MnCr2O8 (P-3), sheet, 1 layer; r2SCAN+rVV10; formation energy from the elements -1.73 eV per atom
Sn2NiFeV2 (I-42d, tetragonal), (110) surface plane, 6.1 Å thick film; PBEsol (remark: doubtful); largest single-site spin moment (m_max) 1.328 Bohr magnetons
Ga2STe2 (Imm2, orthorhombic), (100) surface plane, 12.3 Å thick film; HSEsol+SOC; valence band maximum below the vacuum level 6.02 eV
FePdSb4 (P21/c); MACE-MPA-0 (machine-learned potential); formation energy from the elements -0.13 eV per atom
GaAlZn4Hf10 (Cmmm, orthorhombic); HSE06; near-Fermi-level density of states (DOS, window half-width ≈ 0.4 eV) 0.661 states/eV per atom; mixing enthalpy with respect to I4/mmm Hf5Zn2Al and I4/mmm Hf5Zn2Ga 0.334 meV/atom
ZnRhSc2 (Fm-3m, cubic), (110) surface plane, 9.2 Å thick film; r²SCAN; theoretical band gap Eg 0.00 eV
AgS2 (P2/c), neutral S vacancy (site 2 of 2), 24-atom cell; r²SCAN; largest host-atom relaxation distance 0.523 angstrom
NiPd3Se8 (C2/m, monoclinic), 2D sheet, 2-layer; HSE06+D3(BJ); E_vac − EF 5.06 eV
Au, (11-20) surface plane, 10.3 Å thick film; HSE06; near-Fermi-level density of states (DOS, window half-width ≈ 0.2 eV) 0.210 states/eV per atom
Al3ZnMg3Ge2 (P-62m, hexagonal), (10-10) surface plane, 5.8 Å thick film; LDA (remark: doubtful: it includes the strain energy of another functional's geometry); surface formation energy 1.07 J/m²
LiBr (F-43m), S substituting for Br, 1 in 27; r2SCAN+rVV10; total spin magnetic moment of the cell 1 Bohr magnetons; largest single-site spin moment (m_max) 0.604 Bohr magnetons
Al6Cu2CoRu (P3m1, trigonal); HSE06; near-Fermi-level density of states (DOS, window half-width ≈ 0.4 eV) 0.298 states/eV per atom